r²SCAN-D4//ωB97X-D3(BJ) gives gaseous YCl2(NMe2) (name: dichloro(dimethylamido)yttrium) (remark: not checked against measurements) a vertical ionization potential of 8.34 eV, an adiabatic IE of 7.69 eV, a vertical electron affinity (VEA) of 0.96 eV, an electron affinity E(optimized neutral) − E(optimized anion) of 1.08 eV and a vertical detachment energy of the anion of 1.22 eV.

DFT-r2SCAN predicts that diffusion of the pair of substitutional Si and a vacancy on Al sites along the coincidence interface of Al3Sc(111) with Ti-terminated TiN(111) (matched at 1:4 surface cells, rotated by 0°, TiN strained by -3.4% and -3.4%) (remark: this method missed its lab check; an idealized interface) has a migration barrier E_m, [10-1] direction of 1.45 eV, a migration barrier E_m, [-12-1] direction of 1.45 eV, an excess migration barrier over bulk for the easiest direction of 0.29 eV and a migration barrier in the easiest direction minus the bulk's, plus the segregation energy of -0.01 eV.

DFT-r2SCAN gives Br trapped at a vacancy of Ta in TaC (Fm-3m) (V_Ta-trapped Br, 5 Ta/9 C coordination, host C relaxed away from lattice sites, V_Ta formation counted, Br delivered by HBr with H₂ evolved, pure Ta reference) (remark: not checked against measurements) an E_sol (no ZPE) of 9.48 eV and a zero-point-corrected energy of solution ΔE_sol of 9.50 eV.

rev-vdW-DF2 predicts that the band of the symmetric Mo-N stretch of N bonded to C and three Mo (mixed with the motion of the slab's own bonds; one mode per cell) at the reacting site after the step NMe2* → NMe* + CH3* (earlier: NMe2 is adsorbed alone) on clean Mo(110) (slab model with a cell area of 1.1 nm²) (remark: such values missed their lab check in r2SCAN+rVV10; the product may have lower forms) has a harmonic wavenumber of 405 1/cm.

transition-state theory on r²SCAN+rVV10 gives the reaction Si-N + HBr → Si-Br + H-N of one molecule with one Si-N bond in amorphous Hf2Si2O5N2 (at one 1.78 Å bond picked for a low transition state, with the attacked Si bonded to 2 O and 2 N, and the leaving N to 1 Si and 3 Hf at angles of 98°, 112° and 136° to the bond) (remark: not checked against measurements; a learned potential made the glass; other bonds change too; the highest of 2 saddles; includes the molecule's move from another atom, where it may react more easily; rough, as the saddle's unstable mode wasn't resolved; a higher saddle may lie on the way; no tunnelling or back reaction) a log10 of the attempt frequency in s⁻¹ at 25 °C, including the zero-point energy factor of 11.0, a log10 of the attempt frequency in s⁻¹ at 400 °C, including the zero-point energy factor of 11.6 and a log10 of the attempt frequency in s⁻¹ at 900 °C, including the zero-point energy factor of 11.8.

r²SCAN+rVV10 predicts that the etch step H2O2(g) → H2O (near the surface, with no covalent bond to it) + O (on a further Si), with the surface's Si-Si parted, and Si-H formed (the first reaction of H2O2 near the Si-Si back bond of (*Si)3Si(OH)) on hydrogen-terminated silicon (111) with one Si-H bond per top-layer atom (lateral cell size: 1.15 nm²) has a zero-point energy correction to the barrier relative to the adsorbed reactant of -0.09 eV, a ZPE correction to the transition-state energy relative to the separated reactants of -0.02 eV, a change in zero-point energy upon adsorption, before reaction of 0.08 eV and a ΔZPE_rxn (separated reactants → product) of 0.04 eV.

harmonic transition-state theory on rev-vdW-DF2 gives the elementary step CH₃CHCH₂* → CH₃CCH₂* + H* on the Al/Cu-terminated θ-CuAl₂(101) surface (remark: this method missed its lab check on barriers) a log10 k_fwd (s⁻¹) at 200 °C of 2.5, a log10 k_fwd (s⁻¹) at 300 °C of 4.3, a log10 k_fwd (s⁻¹) at 400 °C of 5.6, a log10 of the reverse reaction rate per site in s⁻¹ at unit coverages and 300 °C of 2.3 and a log10 of the reactive sticking coefficient at 300 °C of -9.6.

ωB97M-V/SMD//B3LYP-D4 predicts that the third transition state in the aqueous cleavage of the Si-N bond of SiCl(OH)2-NHSiH3 (a cluster model of nitride with leftover Cl) by water (helped by NH3) (3 further explicit waters, etchant at 1 mol/L, associative path; at this point: Si-N breaks and H transfer) has a Wiberg index of the scissile Si–N bond to the leaving group of 0.19, an IAO net charge q(Si) of the central atom of 1.75 e and a partial charge on the leaving nitrogen from intrinsic atomic orbital analysis of -0.98 e.

r²SCAN+rVV10 predicts that an unsupported w-ZnO(0001) film (P6_3mc, 7 cation layers) (2 × 2, OH⁻ and H⁺ adsorbed on the positive and negative faces respectively, 2 of each per cell, 1 Ca for Zn per 36 Å² cell in the outermost cation layer on the positive side) (remark: not checked against measurements) has a ⟨ECoN⟩ of Ca of 4.8, a ⟨d_bond⟩ of Ca of 2.292 Å, a mean Bader charge q_B of calcium of 1.60 e and a mean bond-vector change far from the dopant atoms of 0.00 Å.

RPBE//rev-vdW-DF2 predicts that Ni(tmeda)Cl2 adsorbed on Al-terminated Ni2Al3(10-11) (tmeda: tetramethylethylenediamine) (remark: the same calculation in rev-vdW-DF2 missed its lab check on binding energies; may be bound too weakly, as this method favours another spin) has a ΔG of adsorption at 200 °C and a pressure of 10 Pa, harmonic adsorbate model of -1.75 eV, a ΔG of adsorption at 300 °C and a pressure of 10 Pa, harmonic adsorbate model of -1.47 eV and a ΔG of adsorption at 400 °C and a pressure of 10 Pa, harmonic adsorbate model of -1.20 eV.

rev-vdW-DF2 on r²SCAN+rVV10 geometries gives the reaction Ge-Se + H2O → Ge-OH + H-Se of one molecule with one Ge-Se bond in vitreous GeSe₂ (min. found across such bonds) (remark: barely checked against measurements; a learned potential made the glass; probably about 0.2 eV too low, to judge by coupled cluster on molecules) a transition-state energy relative to the gas-phase molecule and pristine glass of 0.20 eV.

PBEsol ΔSCF on r²SCAN+rVV10 geometries gives an O atom (in OH; bonded to H, and to 4 Cu of the surface; one of 2 alike) of reacted H2O2 (split into 2 × OH (on Cu)) on bare Cu(100) (coverage 0.99 per nm²) (remark: not checked against measurements; other products may be lower) an O 1s CLS (ref. O bonded to H and O in gaseous H₂O₂, work function of the adsorbate-free surface added) of -4.78 eV.

TASK on r²SCAN+rVV10 geometries predicts that a zero-bias junction of FE Hf₀.₅Zr₀.₅O₂(001) (Pca2_1) with Ti-terminated TiN(111) on both sides (t = 8 cation planes, cation-ordered alloy, rock-salt TiN strained to lattice-match the film, sharp single-domain model, P measured from the cubic fluorite phase, Nb substituted for the electrode metal in its first plane at the top interface, P directed toward the top interface) (remark: not checked against measurements) has an E_z in the film (+z along the out-of-plane polarization) of 5.1 MV/cm.

PBEsol on r²SCAN+rVV10 geometries gives perovskite (KTaO₃)_8 containing 4 substitutional Nb at Ta positions (1 SQS, stress = 0, SG Cc, pseudocubic a ≤ b ≤ c) (remark: not checked against measurements) a mean Born dynamical charge of potassium in the a direction of 1.16 e, an average Born dynamical charge of K along b of 1.16 e, a site-averaged BEC of K along c of 1.16 e, a mean Born dynamical charge of tantalum in the a direction of 8.66 e, an average Born dynamical charge of Ta along b of 8.64 e and a site-averaged BEC of Ta along c of 8.64 e.

r²SCAN-D4//ωB97X-D3(BJ) predicts that the gas-phase protolysis TaCp(CO)4 + N2H4 → Ta(NH2NH)(CO)4 + CpH (remark: the same calculation in ωB97M-V missed its lab check on transition metals' reaction enthalpies) has a ΔH_r(T = 298 K) of 110.0 kJ/mol.

optB88-vdW//rev-vdW-DF2 predicts that Al(C₂H₅)₃ on the mixed aluminum/ruthenium-terminated RuAl (110) surface (remark: the same calculation in rev-vdW-DF2 missed its lab check on binding energies) has a ΔG of adsorption at 200 °C and a pressure of 10 Pa, harmonic adsorbate model of -0.82 eV, a ΔG of adsorption at 300 °C and a pressure of 10 Pa, harmonic adsorbate model of -0.50 eV and a ΔG of adsorption at 400 °C and a pressure of 10 Pa, harmonic adsorbate model of -0.19 eV.